First-principles data

With DFT-PBEsol, we obtain for trigonal Hf4SeSTe6 (P3m1) (remark: doubtful: it includes the strain energy of another functional's geometry) a Hf2SeTe3–Hf2STe3 mixing energy (P-3m1 endmembers as reference) of -0.707 meV per atom.